Computed values

TASK gives Rh in R-3m (at 4.5 GPa) a D(E) averaged from about 0.2 eV below to about 0.2 eV above E_F of 1.415 states/eV per atom and an average Fermi velocity of 4.337 10⁵ m/s.
DFT (r2SCAN) gives ScSbRu2O6 in C2/m a crystal density of 6.676 g/cm³, a mean nearest-neighbour (NN) spacing of 2.051 Å, a unit-cell parameter a of 4.956 Å, a lattice parameter b of 6.189 Å, a lattice constant c of 7.616 Å and a β angle of the conventional unit cell of 98.09 degrees.
DFT (r2SCAN) predicts that SrCaTi2O6 in I-42m (remark: doubtful) has an electron effective mass m* of 0.84 m_0.
DFT (r2SCAN) gives Hf5Ag3 in P4/mmm a crystal density of 12.57 g/cm³, a mean nearest-neighbour (NN) spacing of 2.993 Å, a unit-cell parameter a of 3.162 Å, a lattice constant c of 16.07 Å and a mean bond length between the Ag site and its 8 nearest neighbours of 2.995 Å.
DFT (PBEsol) predicts that WCu2Co in R-3m has a calculated electronic band gap of 0.00 eV.
DFT (PBEsol) predicts that MgCd3Se2Te2 in P3m1 has a volume of 31.0 A^3/atom.
DFT (PBEsol) predicts that Zn2GeTe4 in I-42m has a hole conductivity effective mass (directional harmonic mean) of 0.210 m_0.
DFT-LDA predicts that a free-standing 2D crystal of TiS2 has a min. optical phonon freq. at Γ (imag. as negative) of 184.9 cm⁻¹.
DFT (r2SCAN) gives Ca2Ta2O7 in Fd-3m (uniaxially strained by -0.8% along [111]) an electron effective mass m* of 0.70 m_0.
vdW-DF-C09 gives YZrTiNi9 in R3m a D(E) averaged from about 0.4 eV below to about 0.4 eV above E_F of 1.089 states/eV per atom.
DFT (PBEsol) gives CaNi4In2Sn in R-3m a crystal density of 7.793 g/cm³, a mean nearest-neighbour (NN) spacing of 2.594 Å, a unit-cell parameter a of 4.345 Å, a lattice constant c of 24.37 Å and an average distance from the Ni site to its first coordination shell of 2.879 Å.
DFT (r2SCAN) gives Ca2Au4GaGe3 in P-4m2 (uniaxially strained by +1% along [001]) a volume of 20.4 A^3/atom.
r2SCAN+rVV10 predicts that ScCr2AlO6 in R3 has a ΔE_f of -3.02 eV per atom.
r2SCAN+D3(BJ) gives Ti2Sn3S5Se5 in Cm (ε_biax = +4.5% in the (001) plane) a unit-cell parameter a of 33.17 Å, a lattice parameter b of 3.808 Å, a lattice constant c of 5.800 Å, a crystal density of 4.566 g/cm³, a mean nearest-neighbour (NN) spacing of 2.559 Å and a smallest first-neighbour distance of titanium of 2.335 Å.
hybrid DFT (HSE06) gives Fe13Ge3 in Pm-3m (+1.5% uniaxial strain along [111]) a D(E) averaged from about 0.4 eV below to about 0.4 eV above E_F of 0.323 states/eV per atom, a degree of spin polarisation around E_F of -27.99 % and a maximum site-projected spin moment of 3.131 μ_B.
DFT (r2SCAN) gives zircon-type LuVO4 a ΔE_f of -3.28 eV per atom.